Computed values

LiLu2OsO6 (space group P21/c), 189Os Mössbauer spectrum
functional: r2SCAN
Os isomer shift relative to a ¹⁸⁹Ir source: -0.21 mm/s